Computed values

Task: estimate the r2SCAN+rVV10 result for the etch step (*Ge)2(*GeH)GeH + H2(g) → (*Ge)2GeH2 + *GeH2 (H2 breaking the Ge-Ge dimer bond) on Ge(100)-(2×1), with one H on each dimer atom (1.28 nm² cell).
Answer: Δμ⊥ per cell (initial surface → TS, outward positive) 0.03 e Å and change Δp in the outward component of the cell's electric dipole moment from the starting surface to the final state with products adsorbed 0.00 e Å

Q: What does DFT (r2SCAN) give for wurtzite ZnO with Be on 8.33% of the cation sites ((0001) film at +2% biaxial strain, one quasi-random Zn44Be4O48 cell, single domain) (remark: not checked against measurements)?
A: The stiffness matrix element C11 is 210 GPa, the stiffness matrix element C12 is 115 GPa, the stiffness matrix element C13 is 106 GPa, the stiffness matrix element C33 is 194 GPa and the stiffness matrix element C44 is 47 GPa.

Task: estimate the DFT (PBEsol) result for rutile TiO2 with 2 Sc for Ti and 1 O vacancy in 8 formula units (lowest arrangement found, (001) film at -2% biaxial strain, space group Imm2, the ideal rutile cell's axes a ≤ b, single domain at 0 K and fixed strain) (remark: the same calculation in r2SCAN+rVV10 missed its lab check; undoped rutile TiO2 comes out much too soft).
Answer: large-signal εr (E ⊥ film plane, ±1 MV/cm) 44.2, out-of-plane ΔP at 1 MV/cm 3.83 μC/cm2 and stored energy density U (E = 1 MV/cm, out of plane) 1.91 J/cm³

Task: estimate the RPBE//rev-vdW-DF2 result for the reaction cyclo[CH2CHCHCHCHCH]* → C6H6* + H* on Al-terminated γ-TiAl(110).
Answer: transition-state energy relative to the adsorbed reactant 0.76 eV

Q: What does DFT (PBEsol) give for a rutile-type TiO2–ZrO2 superlattice with (110) interfaces (1 and 1 cation planes in turn, stress-free, space group Pc, the ideal rutile cell's axes a ≤ b, single domain at 0 K and fixed strain) (remark: the same calculation in r2SCAN+rVV10 missed its lab check; the cell is polar, so this may be a frozen ferroelectric's response; undoped rutile TiO2 comes out much too soft)?
A: The secant permittivity along the layer normal between ±1 MV/cm is 53.7, the change in cross-plane polarization from 0 to 1 MV/cm is 4.66 μC/cm2 and the volumetric energy density on charging to 1 MV cm⁻¹ perpendicular to the layer planes is 2.32 J/cm³.

Q: What does PBE0-D3(BJ)/SMD//B3LYP-D4 give for the aqueous cleavage of the Si-O bond of SiF2-O in the ring SiF2O(SiH2O)2 (a cluster model of strained SiO2) by HF with H3O⁺ (microsolvated by 3 additional H2O, c(preassociated etchant) = 1 mol/L, associative path) (remark: this method missed its lab check; in ωB97M-V/SMD it lies below a neighboring minimum, so is no barrier from that side)?
A: The Gibbs free energy of the second transition state (H transfer) relative to the separated reactants at 25 °C is 40.5 kJ/mol and the Gibbs energy ΔG of the Si–O bond-breaking transition state TS3 at 25 °C referenced to infinitely separated reactants is 40.3 kJ/mol.

Q: What does PBE0-D3(BJ) give for the gas-phase reaction [Sc(OtBu)3]2 → 2 Sc(OtBu)3 (remark: not checked against measurements)?
A: The reaction enthalpy for dissociation at 298 K is 297.0 kJ/mol and the reaction entropy at 298 K and 1 bar is 283 J/(mol K).

Task: estimate the r2SCAN+rVV10 result for WCp2H2 adsorbed on α-cristobalite SiO2(101) with 4.9 single silanols per nm² (undissociated, 0.61 molecules/nm²).
Answer: Bader charge on the adsorbate (net, positive for electron loss) 0.13 e and shift in the local vacuum level above the surface upon adsorption -0.88 eV

Q: What does DFT (r2SCAN) give for Mn on Ga's site in ZnInGaO4 (R3m)?
A: The manganese Bader net charge at a total defect charge of +2 is 2.02 e, the manganese Bader net charge at a total defect charge of +1 is 1.96 e and the manganese Bader net charge at a total defect charge of 0 is 1.79 e.

Task: estimate the r2SCAN+rVV10 on rescaled rev-vdW-DF2 geometries result for Ru in place of one Si atom 1.5 Å below the Si-terminated CoSi2(111) surface (remark: the same calculation in rev-vdW-DF2 missed its lab check on pure metals; the thin clean slab is slightly more stable with its upper planes slid).
Answer: Ru_Si defect formation energy with chemical potentials from solid Ru and solid Si 0.74 eV and ΔE_seg (this site minus the equivalent site at 6.1 Å depth) 0.31 eV

Task: estimate the rev-vdW-DF2//r2SCAN+rVV10 result for the reaction SiH3* → SiH* + H2(g) (elimination from an adsorbed fragment; the group's H leaves with one of its own H atoms) at the two atoms of one dimer (Ge-SiH3 and Ge-H) on otherwise H-terminated Si(001)-(2×1) (2.36 nm² supercell) (remark: not checked against measurements; other bonds change too).
Answer: reaction energy with products at infinite separation 1.75 eV, pre-desorption reaction energy (to adsorbed products) 1.69 eV and desorption energy of the gaseous product 0.06 eV

Q: What does transition-state theory on optB88-vdW//r2SCAN+rVV10 give for trimethoxy(propyl)silane adsorbed on amorphous WO3 with 4.1 OH/nm² (model of the native oxide on W) (1.46 nm² surface unit cell, gas-phase pressure of 10 Pa) (remark: not checked against measurements; one patch of a glass that a learned potential made)?
A: The log10 of the equilibrium site occupancy (fraction of sites) by the intact molecule at 250 °C, neglecting reactions is -3.1.

Task: estimate the hybrid DFT (HSE06) result for an Ir dopant on a B site (IrB) in hexagonal BN (Δμi = 0 for all elements, relative to the elemental phases) (remark: a hybrid suits this metal reservoir poorly; not checked against measurements).
Answer: formation energy (EF = Eg/2) 8.37 eV, defect charge state q (EF at midgap) 0.00 e, ΔEf(q = +2) with the Fermi energy at the VBM 6.56 eV, ΔEf(q = +1) with the Fermi energy at the VBM 6.82 eV, ΔEf(q = 0) with the Fermi energy at the VBM 8.37 eV and ΔEf(q = -1) with the Fermi energy at the VBM 12.17 eV

Q: What does RPBE give for D019 Al3Y (remark: not checked against measurements)?
A: The ρλ along the a axis at constant λ is 26.1 ×10⁻¹⁶ Ω m², the ρλ along the c axis at constant λ is 11.2 ×10⁻¹⁶ Ω m² and the ρλ averaged over directions at constant λ is 18.1 ×10⁻¹⁶ Ω m².

Q: What does r2SCAN+rVV10 give for single Ca atom on free-standing pristine h-BN monolayer (TS for passing through the sheet)?
A: The E_def of the sheet is 13.72 eV.

Task: estimate the r2SCAN on HSE06 geometries result for the vacancy–H complex (V_C–H_i) in cubic diamond (C) (charge -2, spin 1/2, about Cs symmetry, nucleus: C with 1 H at 1.10 Å and 3 C at 1.51 to 1.52 Å, 2.71 Å from the atom with the most spin).
Answer: local spin population from Voronoi analysis -0.002 electrons

Task: estimate the optB88-vdW//rev-vdW-DF2 result for NH3* + Cl* → NH2* + HCl* on NiAl(110) (Al/Ni termination) (remark: not checked against measurements).
Answer: reaction energy for separately adsorbed reactants and products 1.17 eV

Q: What does harmonic transition-state theory on RPBE//rev-vdW-DF2 give for loss of one Br atom from adsorbed SiH2Br2 to the surface, forming SiH2Br* and Br*, on Si-terminated WSi2(112) in the tetragonal phase (remark: the reactant is unbound in this method, so this means little)?
A: The log10 of the forward rate constant in s⁻¹ at 200 °C is 9.7, the log10 of the forward rate constant in s⁻¹ at 300 °C is 10.1 and the log10 of the forward rate constant in s⁻¹ at 400 °C is 10.4.

Q: What does hybrid DFT (HSE06) give for an O vacancy near an interface of the HfO2/SiO2/Si(001) stack (Si(001)/a-SiO2, lower interface (#4), 0.9 Å into the SiO2, bonded to 2 Si) (remark: one site in one model)?
A: The net spin magnetic moment in charge state 0 is 0.00 μ_B and the shortest Si–Si internuclear distance across the vacancy with defect charge q = 0 is 2.47 angstrom.

Q: What does ωB97M-V//ωB97X-D3(BJ) give for the gas-phase ion-pair formation e⁻ + WOCl4(NCMe) → WOCl3(NCMe)⁺ + Cl⁻ + e⁻ (NCMe: acetonitrile) (remark: not checked against measurements)?
A: The thermochemical threshold at 0 K is 6.45 eV.

Q: What does r2SCAN+rVV10 give for the removal of one surface atom as Cu(g) on N-covered Cu(100) at a coverage of 3.9 N atoms/nm², starting from the clean surface (1.01 nm² supercell) (remark: not checked against measurements; an upper bound)?
A: The lowest-energy removal cost among the sites examined, any ligands taken off the surface is 4.91 eV.

Task: estimate the rev-vdW-DF2 result for solid Zn4(dmae)4(Me)4 (P42/n phase, molecular solid, 2 formula units in each primitive cell) (remark: this method missed its lab check on differences between like compounds; melting and decomposition are ignored; this method overstates metal-organics' vapor pressures, on average over tenfold; this functional's sublimation energies depend on the pseudopotentials).
Answer: vapour pressure at 25 °C expressed as log₁₀(p/Pa) -5.3, vapour pressure at 150 °C expressed as log₁₀(p/Pa) 0.9, vapour pressure at 200 °C expressed as log₁₀(p/Pa) 2.4, vapour pressure at 250 °C expressed as log₁₀(p/Pa) 3.6 and subl. temp. (VP = 1 mmHg) 463 K

Task: estimate the hybrid DFT (HSE06) result for tetragonal (P42/nmc) Hf0.5Zr0.5O2 with N on 6.25% of the anion sites and compensating vacancies on 3.12% of the O sites (stress-free, one quasi-random Hf16Zr16O58N4 cell) (remark: not checked against measurements; the tetragonal cell is distorted, and is tetragonal only on average; the cell is held, and may deform if free).
Answer: mean electronic dielectric constant 4.76

Q: What does rev-vdW-DF2//r2SCAN+rVV10 give for H2 adsorbed on a full inhibitor layer of 3-hexyne (bound by hexyne → C6H9* + ½ H2; 2.8 per nm²) on pristine (100) surface of TiN (surface cell area 1.78 nm²) (remark: r2SCAN+rVV10 missed its lab check on layers' densities and losses)?
A: The adsorption energy of the intact molecule, negative when bound is -0.17 eV.

Task: estimate the RPBE on r2SCAN geometries result for vacancy-mediated migration of Mg in nickel silicide (NiSi) (Pnma, No. 62) (replacing silicon, paired with a silicon vacancy, b the shortest and c the longest axis) (remark: the same calculation in r2SCAN missed its lab check; an upper bound).
Answer: diffusion activation energy at constant vacancy concentration 1.36 eV

Task: estimate the hybrid DFT (HSE06) result for the Al–vacancy complex (AlHf–VO) in monoclinic HfO2 (P21/c, No. 14) (charge +2, spin 1/2, on the O site with 3 Hf at a mean 2.08 Å, about C1 symmetry, nucleus: O with 3 Hf at 2.02 to 2.21 Å, 2.56 Å from the atom with the most spin).
Answer: PAW-sphere p spin population of the atom 0.048 electrons

Task: estimate the PBE0-D3(BJ)//ωB97X-D3(BJ) result for Br⁻ production by DEA to gas-phase SnF2Br with SnF2 as the neutral fragment (remark: not checked against measurements).
Answer: thermochemical threshold at 0 K -2.07 eV

Q: What does PBE0-D3(BJ) give for gaseous TaEt5?
A: The molecular dipole is 1.92 D, the highest occupied molecular orbital eigenvalue, ε_HOMO is -6.55 eV, the calculated E_gap (HOMO-LUMO) is 5.48 eV, the E_ZPVE is 844.4 kJ/mol, the standard molar entropy S°_m(298 K) is 566 J/(mol K) and the harmonic wavenumber of the most intense infrared absorption is 3029 cm⁻¹.

Q: What does RPBE//rev-vdW-DF2 give for the dissociation of adsorbed MoCl5 into adsorbed MoCl4 and Cl on the I-covered, Si-terminated Mo3Si(110) surface (5.2 I nm⁻²) (supercell area of 1.35 nm²) (remark: it binds differently on the clean surface)?
A: The transition-state energy relative to that on the clean surface, both referenced to the gas phase is 1.80 eV.

Q: What does DFT (PBEsol) give for ZrO2 in the tetragonal P42/nmc phase with 18.8% tin substitution on the cation sublattice (zero stress, one Zr26Sn6O64 special quasirandom structure (SQS)) (remark: not checked against measurements)?
A: The minimum pseudocubic lattice parameter is 5.079 angstrom, the median of the three pseudocubic lattice parameters is 5.081 angstrom and the longest pseudocubic lattice constant is 5.237 angstrom.

Task: estimate the scalar-relativistic r2SCAN result for an isolated neutral Mg–La atom pair (lowest-energy state found, zero impact parameter, as a function of c.m. collision energy) (remark: not checked against measurements).
Answer: minimum internuclear distance at a collision energy of 300 eV 0.778 angstrom, minimum internuclear distance at a collision energy of 1000 eV 0.538 angstrom and minimum internuclear distance at a collision energy of 3000 eV 0.3623 angstrom

Task: estimate the r2SCAN+rVV10 result for a free-standing (100) film of 6 cation layers cut from rutile (P42/mnm) SnO2 (in-plane lattice relaxed, with areas as cut, bare) (remark: not checked against measurements).
Answer: cation layer 1–2 spacing (surface layer = 1, avg. of both sides) 2.401 angstrom, cation layer 2–3 spacing (surface layer = 1, avg. of both sides) 2.381 angstrom and cation layer 3–4 spacing (surface layer = 1, avg. of both sides) 2.381 angstrom